formula  space group  case  method  result  measured
TiAuTe4  P2_1/m  -  r2SCAN+D4  formation energy -0.3 eV/atom  -
VCuNa2Se4  C2  -  r2SCAN+rVV10  volume 24 Å³/atom  -
ZnNiSb  Pnma  -  DFT-r2SCAN  net magnetic moment 0.0 μB/atom  -
wurtzite magnesium sulphide  P6_3mc  -  r2SCAN+rVV10  bulk modulus 61 GPa  MgS (Fm-3m): bulk modulus 78.9 GPa
Al2NiLi  P6_3/mmc  -  DFT-r2SCAN  net magnetic moment 0.0 μB/atom  -
CaAl2ON2  Cmc21  -  DFT-HSE06  calculated band gap 4.3 eV  -
Au2Na8Te5Cl30(001) surface  P-1  slab: large  the study of adsorption in HSE06+D4 (starting from r2SCAN+rVV10's structures)  adsorption energy of CO by HSE06+D4 -0.68 eV  -
Zr3O  R32  -  DFT-r2SCAN  mean surface energy of the equilibrium shape 1.86 J/m²; flatness of the equilibrium shape 1; elongation of the equilibrium shape 1.05; sphericity of the equilibrium shape 0.95; formation energy of a 5 nm particle -1.256 eV per atom  -
CdCu2O4  Fddd  -  DFT-r2SCAN  net magnetic moment 0.0 μB/atom  -
Cu2Ti2GeSi  I4mm  -  DFT-r2SCAN  formation energy -0.5 eV/atom  -
Pu2Ba2CsO6F  Cmcm  -  r2SCAN+rVV10  density 7.59 g/cm³; energy above competing phases 80 meV/atom; cohesive energy 5.78 eV/atom  -
Ta2Al3Gd4TlO16  P2_1/c  -  DFT-r2SCAN  volume 12 Å³/atom  -